Relaxed structures from a DFT study of a free-standing (110) film of 4 cation layers cut from rutile (P42/mnm) SnO2; 2×1 cell, with 2 NH3 taken up on each face per 43 Å² cell

They can include metastable forms, forms that only their symmetry keeps from distorting, and reference structures, such as a clean host or a free molecule. Many lattices were held, and may come from another functional. Learned potentials proposed many of the starting structures, and made any amorphous part.

A film (12 H, 4 N, 32 O and 16 Sn atoms), relaxed in r2SCAN+rVV10:
64
Lattice="6.4011 0 0 0 6.7145 0 0 0 28.8" pbc="T T F"
H 2.338 0.124 7
H 5.54 0.123 6.999
O 0.048 0.192 7.327
O 3.247 0.193 7.327
H 0.018 4.134 7.314
H 3.219 4.133 7.313
H 0.023 2.459 7.404
H 3.223 2.458 7.404
N 0.01 3.331 7.941
N 3.211 3.331 7.941
Sn 0.005 0.037 9.342
Sn 3.206 0.037 9.342
O 1.604 5.429 9.309
O 4.805 5.429 9.308
O 4.802 1.346 9.45
Sn 1.607 3.386 9.393
Sn 4.808 3.386 9.393
O 1.601 1.346 9.45
O 0.005 3.423 10.681
O 3.206 3.423 10.681
O 0.005 6.689 11.403
O 3.206 6.689 11.403
Sn 1.605 0.008 12.704
Sn 4.806 0.008 12.704
O 1.605 2.063 12.698
O 4.806 2.063 12.698
Sn 0.005 3.368 12.738
Sn 3.205 3.368 12.738
O 1.605 4.669 12.752
O 4.806 4.669 12.752
O 0.005 0.03 14.012
O 3.205 0.03 14.012
O 0.005 3.335 14.788
O 3.205 3.335 14.788
O 1.605 5.41 16.046
O 4.805 5.41 16.045
O 1.605 1.302 16.103
O 4.805 1.302 16.103
Sn 1.605 3.357 16.095
Sn 4.806 3.357 16.095
Sn 0.005 6.712 16.062
Sn 3.205 6.712 16.062
O 0.004 3.393 17.397
O 3.205 3.393 17.396
O 0.004 6.652 18.118
O 3.205 6.652 18.118
O 1.608 2.016 19.343
O 4.809 2.017 19.345
Sn 1.602 6.692 19.406
Sn 4.803 6.692 19.407
Sn 0.004 3.325 19.457
Sn 3.205 3.325 19.457
O 1.605 4.648 19.496
O 4.806 4.648 19.497
N 3.199 0.037 20.859
N 6.4 0.037 20.859
H 3.186 0.914 21.389
H 6.388 0.913 21.39
O 3.161 3.157 21.471
O 6.365 3.158 21.471
H 3.191 5.954 21.491
H 6.392 5.953 21.49
H 0.873 3.231 21.798
H 4.069 3.231 21.801

A film (12 H, 4 N, 32 O and 16 Sn atoms), relaxed in r2SCAN+rVV10:
64
Lattice="6.4011 0 0 0 6.7145 0 0 0 29.6" pbc="T T F"
H 0.413 6.698 7.011
H 2.677 0.262 7.293
H 5.211 6.409 7.415
H 3.244 2.685 7.621
H 6.354 5.196 7.65
N 6.196 6.223 7.656
O 3.336 6.432 7.731
H 3.213 4.336 7.798
N 3.211 3.442 8.298
O 6.392 3.456 8.435
O 1.594 1.267 9.562
O 4.806 1.279 9.676
Sn 1.555 3.342 9.704
Sn 4.844 3.341 9.732
O 1.601 5.4 9.849
Sn 3.202 6.687 9.781
Sn 6.397 6.687 9.815
O 4.787 5.392 9.898
O 3.185 3.274 11.01
O 0.011 3.268 11.087
O 0.007 0.056 11.841
O 3.186 0.063 11.829
Sn 4.79 0.012 13.138
O 4.793 2.062 13.137
Sn 3.196 3.358 13.074
Sn 6.398 3.36 13.116
O 1.6 4.673 13.1
O 4.794 4.673 13.082
Sn 1.604 0.011 13.158
O 1.6 2.061 13.157
O 6.391 0.006 14.436
O 3.204 0.005 14.452
O 3.204 3.362 15.148
O 6.391 3.363 15.164
Sn 1.605 3.367 16.443
O 1.601 5.416 16.443
Sn 6.398 0 16.485
O 1.601 1.314 16.5
O 4.794 1.314 16.518
Sn 4.79 3.368 16.462
O 4.794 5.417 16.463
Sn 3.196 6.714 16.526
O 0.008 3.411 17.759
O 3.187 3.418 17.772
O 0.012 6.622 18.514
O 3.186 6.628 18.591
O 4.788 2.03 19.702
O 1.602 2.037 19.751
Sn 3.203 3.325 19.82
Sn 6.398 3.324 19.786
O 4.808 4.632 19.925
Sn 1.556 6.694 19.896
Sn 4.845 6.693 19.868
O 1.595 4.619 20.038
O 6.394 0.094 21.165
N 3.212 0.08 21.303
H 3.214 0.975 21.802
H 6.355 1.833 21.949
N 6.197 2.859 21.944
O 3.337 3.071 21.869
H 3.246 6.038 21.979
H 5.213 3.046 22.185
H 2.679 3.617 22.307
H 0.415 3.333 22.589

A film (12 H, 4 N, 32 O and 16 Sn atoms), relaxed in r2SCAN+rVV10:
64
Lattice="6.4011 0 0 0 6.7145 0 0 0 29.2" pbc="T T F"
H 2.33 6.629 7.002
H 5.532 6.629 7.004
H 0.012 2.604 7.3
H 3.214 2.603 7.3
O 0.041 6.568 7.33
O 3.241 6.568 7.327
H 0.016 4.28 7.39
H 3.218 4.279 7.389
N 0.004 3.407 7.926
N 3.206 3.407 7.926
O 1.599 1.313 9.317
O 4.799 1.313 9.318
Sn 0 6.704 9.347
Sn 3.2 6.704 9.344
Sn 1.602 3.356 9.378
Sn 4.802 3.356 9.379
O 1.597 5.394 9.435
O 4.796 5.394 9.436
O 0 3.329 10.667
O 3.2 3.329 10.666
O 0 0.031 11.409
O 3.199 0.032 11.406
Sn 1.603 0.013 12.715
Sn 4.797 0.013 12.712
O 1.599 2.067 12.724
O 4.8 2.066 12.718
Sn 3.201 3.364 12.718
Sn 6.4 3.364 12.719
O 1.6 4.671 12.714
O 4.8 4.672 12.71
O 3.202 0.019 14.028
O 6.399 0.02 14.017
O 3.205 3.345 14.766
O 6.396 3.347 14.77
O 1.603 5.411 16.028
O 4.796 5.412 16.042
O 1.603 1.311 16.101
O 4.797 1.31 16.114
Sn 1.603 3.362 16.056
Sn 4.796 3.363 16.072
Sn 0 6.712 16.065
Sn 3.198 6.71 16.101
O 0.008 3.412 17.368
O 3.19 3.42 17.376
O 0.012 6.612 18.097
O 3.188 6.618 18.172
O 1.604 2.034 19.343
O 4.788 2.027 19.297
Sn 3.204 3.322 19.422
Sn 6.399 3.32 19.395
O 4.809 4.627 19.529
Sn 1.557 6.69 19.478
Sn 4.845 6.689 19.451
O 1.595 4.615 19.64
O 6.395 0.092 20.747
N 3.212 0.075 20.886
H 3.213 0.967 21.389
H 6.349 1.808 21.536
N 6.196 2.837 21.546
O 3.334 3.061 21.47
H 3.245 6.031 21.56
H 5.213 3.025 21.79
H 2.684 3.616 21.908
H 0.418 3.298 22.198

A film (12 H, 4 N, 32 O and 16 Sn atoms), relaxed in r2SCAN+rVV10:
64
Lattice="6.4011 0 0 0 6.7145 0 0 0 29.2" pbc="T T F"
H 2.33 6.582 7.014
H 5.531 6.582 7.011
H 0.012 2.596 7.299
H 3.211 2.597 7.298
O 0.039 6.508 7.339
O 3.239 6.506 7.342
H 0.016 4.272 7.406
H 3.215 4.273 7.407
N 0.004 3.393 7.933
N 3.203 3.393 7.933
O 1.597 1.287 9.31
O 4.798 1.287 9.309
Sn 1.6 3.331 9.385
Sn 4.801 3.331 9.383
Sn 3.199 6.678 9.357
Sn 6.399 6.678 9.353
O 1.593 5.369 9.463
O 4.795 5.369 9.462
O 3.199 3.292 10.672
O 6.398 3.29 10.671
O 3.199 0.028 11.416
O 6.397 0.029 11.414
O 1.598 2.049 12.745
Sn 6.399 3.349 12.721
Sn 3.197 3.35 12.723
O 1.597 4.655 12.693
O 4.798 4.654 12.7
Sn 1.594 6.71 12.719
Sn 4.801 6.71 12.723
O 4.797 2.05 12.751
O 3.195 6.688 14.023
O 6.4 6.693 14.035
O 0.002 3.379 14.767
O 3.191 3.381 14.771
O 4.799 1.312 16.043
Sn 3.199 0.003 16.07
Sn 6.396 0.01 16.109
O 1.596 1.312 16.062
Sn 1.592 3.363 16.074
Sn 4.802 3.361 16.053
O 1.59 5.413 16.105
O 4.804 5.411 16.095
O 3.209 3.347 17.365
O 6.386 3.321 17.376
O 3.212 0.047 18.1
O 6.385 0.065 18.179
O 1.576 4.68 19.335
Sn 0.001 3.359 19.424
Sn 3.193 3.397 19.388
Sn 1.646 0.018 19.456
Sn 4.754 0.021 19.487
O 1.617 2.079 19.474
O 4.772 2.087 19.54
O 4.819 4.67 19.459
O 3.191 6.622 20.756
N 0.015 0.041 20.896
H 0.038 0.893 21.458
O 0.153 3.355 21.483
H 0.054 5.948 21.513
N 2.972 3.77 21.567
H 3.163 4.783 21.629
H 1.976 3.608 21.787
H 5.751 3.701 21.879
H 3.555 3.221 22.189
